Within r²SCAN+rVV10 with HSE06 band edges, I-42d CuAlTe2(103) on I-42d CuInSe2(103), fit 2 (remark: not checked against measurements) is found to have a valence band discontinuity ΔEv (positive if higher in CuAlTe2) of 0.30 eV and a conduction band discontinuity ΔEc (positive if higher in CuAlTe2) of 1.66 eV.

Fm-3m HfB12(100) on P4/nmm WO3(001) was studied in r²SCAN+rVV10, where its d_min (film–substrate) equals 1.97 Å and its potential step due to the interface dipole equals -2.05 eV.

largely disordered Zr3Ni/a-HfO2 was studied in r²SCAN with HSE06 band edges (remark: a learned potential made the glass; doubtful), where its p-type SBH equals 4.401 eV.

Within r²SCAN+rVV10, PbS (110) on K3AuO (110) is found to have a work of separation (WoS) of 0.75 J m⁻², a d_min (film–substrate) of 2.14 Å and a potential step due to the interface dipole of 2.38 eV.

the amorphous-SiO2/mostly crystalline HfO2 interface with an oxide layer of Al and Mg in a 50:50 ratio at a dose of 3.6×10¹⁴ cations per cm² was studied in r²SCAN with HSE06's opening (remark: a learned potential made the glass; this method failed its lab check), where its calculated slab band-gap energy equals 4.976 eV.

Si(001)/TiSi(101) heterointerface with Sb atoms occupying Si sites (areal density 1.69 × 10¹⁴ cm⁻²) was studied in r2SCAN (remark: a nearly equal site gives another shift; an idealized interface; this method failed its lab check), where its energy at the Si site in bulk TiSi relative to the main interface site equals 1.34 eV.

an a-La0.6B0.4O1.5 gate dielectric on GaN was studied in r²SCAN with hybrid band edges (remark: a learned potential made the glass; this method failed a lab check: barrier for electrons), where its conduction band discontinuity ΔEc (positive if higher in La0.6B0.4O1.5) equals 2.377 eV.

F-43m GaP(100) on P4/nmm WO3(001) was studied in r²SCAN+rVV10 with HSE06 band edges, where its valence band discontinuity ΔEv (positive if higher in GaP) equals 1.70 eV and its conduction band discontinuity ΔEc (positive if higher in GaP) equals 2.24 eV.

SiO2 (001) [I-42d] (distorted by relaxation) on cubic TaN (100) was studied in r²SCAN+rVV10 (remark: an idealized interface; this method failed its lab check), where its frozen-ion A/C of the interface equals 3.0 m²/F and its frozen-ion interfacial contribution to the equivalent oxide thickness equals 1.0 Å.

MgRh in contact with Ge (110) was studied in r2SCAN, where its interfacial energy equals -0.22 J m⁻².

tetragonal GeO2 (100) on LuTaO4 (010) was studied in r²SCAN+rVV10, where its work of separation (WoS) equals 0.25 J m⁻², its d_min (film–substrate) equals 2.58 Å and its potential step due to the interface dipole equals -0.03 eV.

Ti5Si4 (101) on Ca3PN (110) was studied in r²SCAN+rVV10, where its d_min (film–substrate) equals 1.71 Å and its potential step due to the interface dipole equals 2.91 eV.

Within r²SCAN+rVV10 with HSE06 band edges, Cr (110) bonded to YVO4 (110) is found to have an n-type SBH of 0.40 eV.

Within r2SCAN, Si(111)/NiSi(101) heterointerface with Sb atoms occupying Si sites (areal density 0.97 × 10¹⁴ cm⁻²) (remark: an idealized interface; this method failed its lab check) is found to have an interfacial segregation energy (Si bulk reference) of -0.88 eV, an energy to transfer the dopant from the NiSi interior to the interface of -1.31 eV and a change in the conduction-band Schottky barrier with dopant segregation (doped − undoped) of 0.01 eV.

the AgGaS2 (101)/CuGaSe2 (101) interface was studied in r²SCAN+rVV10 (remark: not checked against measurements), where its valence band discontinuity ΔEv (positive if higher in AgGaS2) equals -0.93 eV and its conduction band discontinuity ΔEc (positive if higher in AgGaS2) equals 0.07 eV.

Within r²SCAN+rVV10, W (110) bonded to Al-terminated Ta2AlC (0001) is found to have an interfacial cleavage energy of 4.40 J m⁻², a work of adhesion (capped at twice the metal surface energy) of 4.40 J m⁻², a contact angle (CA) of 83 deg and a metal–substrate distance of 2.24 Å.